Calculated properties

compound, symmetry, system, functional, surface energy γ [J/m²]
vanadium iron arsenide VFeAs2, "Pbcn, No. 60", (110) facet, r²SCAN, 1.12